1. alpha-silicon nitride, palladium atom occupying a silicon lattice site (Pd_Si), 6c site, 4-fold coordinated by nitrogen, average site–N distance 1.74 Å: DFT (r2SCAN) Q_Bader(Pd), q = +2 1.23 e, Q_Bader(Pd), q = +1 1.16 e, Q_Bader(Pd), q = -3 0.29 e, Q_Bader(Pd), q = -4 -0.15 e